First-principles data

Within TM, Ru substituting for Al in Sr2AlNbO6 [Fm-3m] (1 in 4) (remark: doubtful: it includes the strain energy of another functional's geometry) is found to have a substitution energy E_sub of 6.41 eV.

Within HSE06 hybrid DFT, Au on the Mg site (Au_Mg) in Ca3MgO4 [Pmmm, No. 47] (1 out of 4) is found to have a calculated HOMO-LUMO energy gap ΔE_HL of 1.820 eV, a cell spin magnetic moment of 1 μ_B and a highest spin moment of any atom of 0.497 μ_B.

Within HSE12, LuSn2(001) [Cmcm, No. 63] (slab thickness = 4.3 Å) is found to have a work function φ of 3.60 eV.

Hf on the Y site (Hf_Y) (next to 5 P and 1 Se) in Y4P3Se [I4/mmm, No. 139] (1 out of 16) was studied in r²SCAN+SOC, where its substitution energy E_sub equals 1.62 eV.

Within MS-B86bl, S on the As site (S_As) (site 4 of 4) in Al2PAs [P1, No. 1] (1 out of 8) (remark: doubtful: it includes the strain energy of another functional's geometry) is found to have a substitution energy E_sub of 0.58 eV.

The (100) surface of Sc4GeO8 [C2/m] (5.0 Å film) was studied in r2SCAN meta-GGA, where its calculated VBM–CBM gap equals 3.32 eV.

V4CoRh5Pt2 [C2/m] was studied in MACE-MPA-0 (machine-learned potential), where its formation energy per atom equals -0.38 eV per atom.

A neutral Ti vacancy in TiCuSb [I4/mmm] (30-atom cell, from the pure elements) was studied in BEEF-vdW (remark: doubtful: it includes the strain energy of another functional's geometry), where its formation enthalpy equals 0.20 eV.

Within r2SCAN meta-GGA, NaBa3SbO6 [R-3c, No. 167] is found to have a calculated maximum bandgap in the neighbourhood of the Fermi energy of 3.706 eV and a calculated HOMO-LUMO energy gap ΔE_HL of 3.706 eV.

Within DFT (PBEsol), Ir on the Pd site (Ir_Pd) in PdF4 [I4_1md, No. 109] (1 out of 8) (remark: doubtful: two programs disagree under PBEsol) is found to have a substitution energy E_sub of -1.12 eV.

Within rVV10, PdNi3GeSi3 [R3, No. 146] (remark: doubtful: the average over energy may be far from the value at the Fermi level itself, and can even change the other way) is found to have a DOS near E_F (about ±0.4 eV) of 0.405 states/eV per atom.

Within r²SCAN+SOC, Sr8Cu7Pd [P-6m2, No. 187] (far configuration) (remark: doubtful: it includes the strain energy of another functional's geometry) is found to have an E(pair) − E(isolated defects) of 0.089 eV.

Within r²SCAN-L, Br on the Se site (Br_Se) (5-fold site) in BaBiSe3 [P-1, No. 2] (1 out of 18) (remark: doubtful: it includes the strain energy of another functional's geometry) is found to have a substitution energy E_sub of -0.34 eV.

Within PET-MAD-S 1.6 (machine-learned potential), a neutral Se-on-C antisite (Se_C) in a sheet of Ta3CSe3 (28 atoms per supercell, pure elements as reference) is found to have a formation enthalpy of 1.95 eV.

A neutral Ni vacancy in LaNi2Al3 [P6/mmm] (54-atom cell) was studied in r2SCAN meta-GGA, where its DOS near E_F (about ±0.4 eV) equals 0.613 states/eV per atom.

A film, in (110) orientation, of Ca5Zn4Ge (≈10-Å-thick layer with the outermost Ca substituted by Li, indices in the ordered crystal's lattice basis) was studied in DFT (PBEsol), where its work function φ equals 3.27 eV.